Simulation summary

Calculations on a freestanding (111)-oriented film of cubic ZrO₂ (P4̄3m, 5 cation layers thick) (in-plane lattice relaxed, with areas as cut, bare, held to its symmetry) with LDA on r2SCAN+rVV10 geometries (remark: not checked against measurements) yield an energy of the crystal that it was cut from relative to the bulk monoclinic (P21/c) phase of 65.1 meV per cation.
Calculations on a freestanding Hf₀.₅Zr₀.₅O₂ membrane with (001) faces and 6 cation layers, derived from the tetragonal P42/nmc polymorph (indexed on a 3.6 × 3.6 × 5.2 Å cell, Hf and Zr in alternate planes, with 1 × (3 O replaced by 2 N) on each face per 26 Å² cell) with HSE06 on r2SCAN+rVV10 geometries (remark: not checked against measurements) yield an energy of the crystal that it was cut from relative to the bulk monoclinic (P21/c) phase of 124.3 meV per cation.
With r2SCAN+rVV10, we obtain for a free-standing (101) film of 8 cation layers cut from polar orthorhombic (Pca21) HfO2 (polar axis c, with 4 H2O taken up on each face per 36 Å² cell) (remark: not checked against measurements) an energy of the crystal that it was cut from relative to the bulk monoclinic (P21/c) phase of 44.8 meV per cation.